Calculated properties

K$_{15}$Sc$_7$Ir$_8$O$_{30}$ [C2/m, No. 12] (gap: HSE06, wavelength: 589, thickness: 500) was studied in r2SCAN with independent particles and HSE06's gap, at long wavelengths, where its long-wavelength refractive index (IPA) equals 2.06 and its static birefringence Δn (IPA) equals 0.165. Within BEEF-vdW, H$_\text{i}$ in Ba$_6$Mg$_{19}$Al$_4$ [F$\bar{4}$3m, No. 216] (remark: in a cell of 29 atoms) is found to have an E$_b$ of one added H atom of 0.92 eV and a volume change on inserting one H atom of -9.3 Å³. A neutral N vacancy in Hf4TaN5 [I4/mmm] (N-rich) was studied in DFT-r2SCAN, where its formation energy E$_f$ equals 0.83 eV. NaY$_2$Al$_7$C$_7$ [P$\bar{3}$m1, No. 164] was studied in DFT-r2SCAN, where its magnetic moment equals 0.00 μB/atom.